Calculated properties

a-Ga-Zn-O (cation ratio Ga:Zn = 1:5), O atom (bonded to 3 Zn; 2.36 Å from the defect) at interstitial H (charge -1; as a hydroxyl; nearest metals Ga at 2.4 Å, Zn at 2.6 Å, Zn at 2.7 Å, Zn at 2.8 Å and Zn at 2.8 Å) | DFT-r2SCAN (remark: such values missed their lab check; a learned potential made the glass; metals trap two of the electrons, and in HSE06 such forms are almost never as stable as charge +1; includes a lasting rearrangement of the glass) | ¹⁷O NMR quadrupolar coupling parameter C_Q 4.54 MHz | asymmetry ηQ of the quadrupole coupling tensor 0.53